{"formula": "isolated neutral N–Ru diatomic system", "case": "lowest electronic state found, head-on collision, by centre-of-mass energy", "xc": "scalar-relativistic PBE0", "remark": "not checked against measurements", "internuclear separation at closest approach for E = 1 eV [angstrom]": 1.243, "internuclear separation at closest approach for E = 3 eV [angstrom]": 1.206, "internuclear separation at closest approach for E = 10 eV [angstrom]": 1.118, "internuclear separation at closest approach for E = 30 eV [angstrom]": 0.985, "internuclear separation at closest approach for E = 100 eV [angstrom]": 0.803, "internuclear separation at closest approach for E = 300 eV [angstrom]": 0.626}
{"formula": "Si in place of Zr at the 180° domain wall on (100) in polar orthorhombic (Pca21) ZrO2", "case": "with the tetragonal pattern reversed and the polar layers in register, charge 0, defect at (0, 0, 0) of the non-polar parent's cell, one defect per 51 Å² of wall", "xc": "HSE06 on r2SCAN+rVV10 geometries", "remark": "not checked against measurements; the defect partly reverses its neighbours; the two domains differ here, though by symmetry they shouldn't", "abs(E_domain 1 − E_domain 2) of the defect [eV]": 0.030}
{"formula": "tungsten monocarbide", "sg": "P-6m2", "case": "free-standing [2-1-10] NW (diameter 0.43 nm), 4 atoms per repeat, as W2C2", "xc": "PBEsol + non-self-consistent spin-orbit coupling on rescaled r2SCAN geometries", "remark": "partly reconstructed from the ideal cut", "density of states at the Fermi level [states/(eV atom)]": 0.472}
{"formula": "boron nitride", "sg": "F-43m", "case": "F_N defect, charge +2, no free-carrier scattering, 1e20 defects/cm³", "xc": "HSE06 (partly with r2SCAN force constants) + T-matrix and Boltzmann transport", "remark": "the same calculation in r2SCAN missed its lab check on dopants that give free carriers", "mean phonon-defect scattering rate τ⁻¹ at 3 THz from the mass perturbation V_M alone [ns⁻¹]": 0.0034, "mean phonon-defect scattering rate τ⁻¹ at 4 THz from the mass perturbation V_M alone [ns⁻¹]": 0.011, "mean phonon-defect scattering rate τ⁻¹ at 6 THz from the mass perturbation V_M alone [ns⁻¹]": 0.062, "mean phonon-defect scattering rate τ⁻¹ at 8 THz from the mass perturbation V_M alone [ns⁻¹]": 0.22, "mean phonon-defect scattering rate τ⁻¹ at 12 THz from the mass perturbation V_M alone [ns⁻¹]": 1.7, "mean phonon-defect scattering rate τ⁻¹ at 16 THz from the mass perturbation V_M alone [ns⁻¹]": 8.7}
{"formula": "gaseous CoOI2", "case": "name: diiodooxocobalt", "xc": "B2GP-PLYP-D3(BJ)//ωB97X-D3(BJ)", "remark": "not checked against measurements; not a one-electron transition, so may not be a spectrum's first strong band; probably a little low, as the bonds to iodine come out too short", "E(neutral) − E(anion) at the anion's equilibrium geometry [eV]": 4.72}
{"formula": "gaseous TiHCl2", "case": "name: dichlorohydridotitanium", "xc": "ωB97M-V without VV10//ωB97X-D3(BJ)", "remark": "not checked against measurements", "isotropic static electronic polarizability [Å³]": 10.0}
{"formula": "CH3N(C)CH2CH2NCH3(ads) → CH3N(C)CH2CH2NCH2(ads) + H(ads) on NiAl(110) with mixed Al/Ni termination", "xc": "r2SCAN+rVV10//rev-vdW-DF2", "remark": "the same calculation in rev-vdW-DF2 missed its lab check", "forward activation barrier from the adsorbed reactant [eV]": 0.76}
{"formula": "alpha-aluminum(III) oxide", "sg": "R-3c", "case": "Rh_i defect, net spin 0 μB at charge -1 and 1 μB at charge -2", "xc": "HISS", "remark": "the same atoms are lower as another defect; from an extrapolated curve; such barriers missed their lab check, and real ones can be far lower", "classical electron capture barrier at charge -1 from the configuration coordinate diagram [eV]": 0.11, "Marcus barrier for electron capture in charge state -1 [eV]": 0.11}
{"formula": "Ru", "sg": "P63/mmc", "case": "free-standing 1.51 nm diameter [2-1-10] nanowire, 36 atoms per repeat, 300 K, current along the wire", "xc": "r2SCAN", "remark": "not checked against measurements; magnetic here, unlike the bulk, perhaps spuriously; functionals differ widely on its moments; its moments gain little, and may vanish with more k-points; the k-mesh may miscount a channel", "ballistic conductance [G₀]": 30.3, "specific ballistic conductance G_b/A [×10¹⁵ S/m²]": 1.30, "ballistic G/A as a fraction of the bulk value": 0.894, "conductivity relative to bulk at the same constant relaxation time": 0.608, "relative contribution of the majority spin channel to the total ballistic conductance [%]": 50}
{"formula": "isolated neutral Y–Ag diatomic system", "case": "lowest electronic state found", "xc": "scalar-relativistic r2SCAN", "highest occupied orbital eigenvalue ε_H at 0.7 Å [eV]": -3.72, "highest occupied orbital eigenvalue ε_H at 0.8 Å [eV]": -3.78, "highest occupied orbital eigenvalue ε_H at 0.9 Å [eV]": -3.66, "highest occupied orbital eigenvalue ε_H at 1 Å [eV]": -3.67, "highest occupied orbital eigenvalue ε_H at 1.1 Å [eV]": -3.66, "highest occupied orbital eigenvalue ε_H at 1.2 Å [eV]": -3.63}
{"formula": "bare Co(0001) slab", "case": "(cyclopentadienyl)tris(dimethylamido)hafnium adsorbed, 0.84 nm² cell", "xc": "r2SCAN+rVV10", "remark": "crowded by its periodic images", "difference in cell dipole moment, after minus before adsorption (positive if its positive end points outward) [e Å]": 0.92, "adsorption-induced work function change [eV]": -1.96, "zero-point correction to the adsorption energy, ΔE_ZPE [eV]": 0.05, "ΔS_ads (harmonic, 250 °C, 1 bar) [J/(mol K)]": -282}
{"formula": "beta-trisilicon tetranitride", "case": "Hf_i defect, in the lowest form on its migration path", "xc": "r2SCAN", "remark": "not checked against measurements", "relaxation volume in charge state +2 with the Fermi level at the valence band maximum [Å³]": 5.0, "Ω_rel for q = +2 with E_F at the conduction-band minimum [Å³]": 9.6}